orthorhombic GeZnSSe (Amm2)
functional: DFT-LDA
DOS near E_F (about ±0.2 eV): 0.326 states/eV per atom
mean Fermi velocity ⟨v_F⟩: 5.466 10⁵ m/s

Hf2Ru2VN5 (I4/mmm)
functional: DFT-LDA
remark: doubtful: the cells may be in different spin or electronic states, so their differences needn't come from the stated change
DOS near E_F (about ±0.2 eV): 0.634 states/eV per atom

hexagonal MoN (molybdenum mononitride) (P63mc), starting from the wurtzite structure
functional: DFT-LDA
DOS near E_F (about ±0.2 eV): 0.627 states/eV per atom
mean Fermi velocity ⟨v_F⟩: 3.376 10⁵ m/s

rhombohedral NiAgAl2 (R3m), biaxially strained by -3% in the (0001) plane
functional: DFT (PBEsol)
DOS near E_F (about ±0.2 eV): 0.440 states/eV per atom
mean Fermi velocity ⟨v_F⟩: 5.424 10⁵ m/s
average in-plane normal stress (+ tensile, − compressive): -7.761 GPa